First-principles data

Crystal; Case; Functional; Remark; Result
bare tungsten(110); "reaction MoCl5 → MoCl4* + Cl* at a full inhibitor layer of p-toluidine (bound by toluidine → C7H8N* + ½ H2; 2.0 per nm²), less one molecule per cell,, 1.48 nm² cell, gas at 10 Pa"; transition-state theory on rev-vdW-DF2//r2SCAN+rVV10; "not checked against measurements; from a constrained structure, not a true saddle; with estimated vibrations"; "Ea(from adsorbed state, 400 °C) in the Arrhenius rate law 0.20 eV; decadic logarithm of the rate coefficient in s⁻¹ for reaction out of the adsorbed state at 400 °C 11.7; log10 of the forward turnover frequency in s⁻¹ at 400 °C, neglecting the reverse reaction 4.1"
bare molybdenum(110); "reaction [C2H5S]* + Mo(CO)6 → [C2H5S]Mo(CO)5* + CO at a full inhibitor layer of ethanethiol (bound by EtSH → C2H5S* + ½ H2; 5.9 per nm²), 1.54 nm² cell, gas at 10 Pa"; transition-state theory on rev-vdW-DF2//r2SCAN+rVV10; "not checked against measurements; from a constrained structure, not a true saddle; with estimated vibrations"; "Ea(from adsorbed state, 250 °C) in the Arrhenius rate law 4.13 eV; decadic logarithm of the rate coefficient in s⁻¹ for reaction out of the adsorbed state at 250 °C -30.8; log10 of the reactive sticking probability at 250 °C -44.7"
amorphous SiO2 with 4.1 OH per nm²; "reaction C5H9O2* + H2O → tBuCOOH + OH* at a full inhibitor layer of pivalic acid (bound by tBuCOOH + OH* → C5H9O2* + H2O; 2.8 per nm²), 1.45 nm² cell, gas at 10 Pa"; transition-state theory on HSE06-D3(BJ)//r2SCAN+rVV10; "r2SCAN+rVV10 missed its lab check on layers' densities and losses; a higher saddle may lie on the way; one patch of a glass that a learned potential made; the slab has a lower form"; "Ea(from adsorbed state, 250 °C) in the Arrhenius rate law 0.71 eV; decadic logarithm of the rate coefficient in s⁻¹ for reaction out of the adsorbed state at 250 °C 3.6; log10(k_−1/s⁻¹) for the reverse step at 250 °C 4.7; log10 of the reactive sticking probability at 250 °C -7.6"
OH-terminated amorphous Al2O3 (7.2 OH nm⁻²); "reaction [C2H5O]* + HfCl4 → Cl* + [C2H5O]HfCl3 at a full inhibitor layer of ethanol (bound by EtOH + OH* → C2H5O* + H2O; 5.4 per nm²), 1.11 nm² cell, gas at 10 Pa"; transition-state theory on rev-vdW-DF2//r2SCAN+rVV10; "not checked against measurements; from a constrained structure, not a true saddle; one patch of a glass that a learned potential made; the slab has a lower form; with estimated vibrations"; "Ea(from adsorbed state, 250 °C) in the Arrhenius rate law 0.48 eV; decadic logarithm of the rate coefficient in s⁻¹ for reaction out of the adsorbed state at 250 °C 8.5; log10 of the reactive sticking probability at 250 °C -2.9"
β-Si3N4(0001) with 6.0 OH and 6.0 NH per nm²; "reaction O-H* + HfCl4 → O-HfCl3* + HCl at a full inhibitor layer of bis(dimethylamino)dimethylsilane (bound by SiMe2(NMe2)2 + H* → SiC4H12N* + C2H7N; 2.0 per nm²), less one molecule per cell,, 1.50 nm² cell, gas at 10 Pa"; transition-state theory on rev-vdW-DF2//r2SCAN+rVV10; "not checked against measurements; from a constrained structure, not a true saddle; the slab has a lower form; with estimated vibrations"; "Ea(from adsorbed state, 250 °C) in the Arrhenius rate law 1.42 eV; decadic logarithm of the rate coefficient in s⁻¹ for reaction out of the adsorbed state at 250 °C -0.6; log10 of the reactive sticking probability at 250 °C -4.9"
surface product of Ru(CpEt)2 + O-H* → O-Ru(CpEt)* + HCpEt on a-TiO2 with 4.1 OH sites per square nanometer; reaction Ru(EtCp)* + H2 → RuH(EtCp)* + H* (with that H on an atom that held the fragment), 1.46 nm² cell, gas at 10 Pa; transition-state theory on HSE06-D3(BJ)//r2SCAN+rVV10; "not checked against measurements; includes a rearrangement of the surface; one patch of a glass that a learned potential made; the adsorbed molecule has a nearly broken bond"; "Ea(from adsorbed state, 250 °C) in the Arrhenius rate law 0.57 eV; decadic logarithm of the rate coefficient in s⁻¹ for reaction out of the adsorbed state at 250 °C 7.5; log10 of the forward turnover frequency in s⁻¹ at 250 °C, neglecting the reverse reaction 0.4"
amorphous HfO2 with 6.7 OH per nm², carrying the product of O-H* + RuO4 → O-RuO3(OH)*; reaction RuO3(OH)* + H2 → (RuO3(OH)·H2)* (with its H-H bond parted), 1.19 nm² cell, gas at 10 Pa; transition-state theory on r2SCAN+rVV10; "not checked against measurements; one patch of a glass that a learned potential made"; "Ea(from adsorbed state, 250 °C) in the Arrhenius rate law 0.23 eV; lg(A/s⁻¹) for the forward reaction of the adsorbed reactant, T = 250 °C 10.8; decadic logarithm of the rate coefficient in s⁻¹ for reaction out of the adsorbed state at 250 °C 8.6; log10(k_−1/s⁻¹) for the reverse step at 250 °C -19.4; log10 of the reactive sticking probability at 250 °C -3.8"
OH-terminated amorphous Ta2O5 (4.7 OH nm⁻²); reaction O-H* + HfCp(OMe)3 → O-Hf(C5H5)(OMe)2* + MeOH (HfCp(OMe)3 = (cyclopentadienyl)trimethoxohafnium), 1.27 nm² cell, gas at 10 Pa; transition-state theory on optB88-vdW//r2SCAN+rVV10; "r2SCAN+rVV10 missed its lab check on sticking probabilities; includes a rearrangement of the surface; one patch of a glass that a learned potential made; the slab has a lower form; with estimated vibrations"; "Ea(from adsorbed state, 250 °C) in the Arrhenius rate law 0.39 eV; decadic logarithm of the rate coefficient in s⁻¹ for reaction out of the adsorbed state at 250 °C 10.4"
hydroxylated monoclinic ZrO2(-111) facet bearing 4.5 bridging OH groups per square nanometer; reaction O-H* + Ru(dmpd)2 → O-Ru(dmpd)* + Hdmpd (Ru(dmpd)2 = bis(2,4-dimethylpentadienyl)ruthenium), 1.33 nm² cell, gas at 10 Pa; transition-state theory on rev-vdW-DF2//r2SCAN+rVV10; this method missed its lab check on sticking probabilities; "Ea(from adsorbed state, 250 °C) in the Arrhenius rate law 1.28 eV; decadic logarithm of the rate coefficient in s⁻¹ for reaction out of the adsorbed state at 250 °C -0.1; log10(k_−1/s⁻¹) for the reverse step at 250 °C 6.5; log10 of the reactive sticking probability at 250 °C -10.4"
bare copper(111); "reaction Hf(NMe2)4 → C8H23HfN4* + H* (by C-H scission; Hf(NMe2)4 = tetrakis(dimethylamido)hafnium) at a full inhibitor layer of pyrrole (bound by pyrrole → C4H4N* + ½ H2; 4.0 per nm²), less one molecule per cell,, 1.48 nm² cell, gas at 10 Pa"; transition-state theory on optB88-vdW//r2SCAN+rVV10; "not checked against measurements; with estimated vibrations"; "Ea(from adsorbed state, 250 °C) in the Arrhenius rate law 0.85 eV; decadic logarithm of the rate coefficient in s⁻¹ for reaction out of the adsorbed state at 250 °C 4.9; log10(k_−1/s⁻¹) for the reverse step at 250 °C 9.4; log10 of the reactive sticking probability at 250 °C -5.3"
clean (100) surface of TiN; reaction pyridine → C5H4N* + H* (by C-H scission, on the surface's metal atoms), 1.16 nm² cell, gas at 10 Pa; transition-state theory on rev-vdW-DF2//r2SCAN+rVV10; "this method missed its lab check on sticking probabilities; its electronic state is in doubt"; "Ea(from adsorbed state, 250 °C) in the Arrhenius rate law 1.05 eV; decadic logarithm of the rate coefficient in s⁻¹ for reaction out of the adsorbed state at 250 °C 4.1; log10(k_−1/s⁻¹) for the reverse step at 250 °C 7.8; log10 of the reactive sticking probability at 250 °C -5.4"
bare ruthenium(0001); "reaction PhNMe2 → C8H10N* + H* (by C-H scission; PhNMe2 = N,N-dimethylaniline), 1.01 nm² cell, gas at 10 Pa"; transition-state theory on optB88-vdW//r2SCAN+rVV10; r2SCAN+rVV10 missed its lab check on sticking probabilities; "Ea(from adsorbed state, 250 °C) in the Arrhenius rate law 0.70 eV; decadic logarithm of the rate coefficient in s⁻¹ for reaction out of the adsorbed state at 250 °C 6.2; log10(k_−1/s⁻¹) for the reverse step at 250 °C 4.3; log10 of the reactive sticking probability at 250 °C 0.0"